DFT results

* Hf2Pt4Se8TeS3 (P1): r²SCAN+D3(BJ) (remark: doubtful: it includes the strain energy of another functional's geometry) enthalpy of mixing ΔH_mix from the Cm end members HfPt2Se4Te2 and HfPt2Se4S2 34.48 meV per atom